First-principles data

Compound; Space group; System; Method; Result
diyttrium trisulfide; -; two-dimensional crystal; HSE06@PBE; calculated lowest direct bandgap 4.021 eV
WMo2Si6; C222; -; HSE; calculated bandgap 0.43 eV
tetragonal tin monophosphide; -; -; GGA-PBE; lowest zone-centre optic mode frequency (negative when imaginary) 188.9 cm⁻¹
hexagonal Ge3Si; P6_3mc; -; r²SCAN; calculated bandgap 0.47 eV